| Crystal | Symmetry | Method | Remark | Mixing energy relative to KMg₄Bi₃ and KZn₄Bi₃ in the R3̄m structure [meV per atom] |
|---|---|---|---|---|
| KMgZn3Bi3 | R3m | HSE06 hybrid DFT | doubtful: it includes the strain energy of another functional's geometry | -13.45 |